DFT results

At the GGA-PBEsol level, the point defect Al_Si in A15 W3Si (1 in 8) shows a substitution energy of 0.01 eV.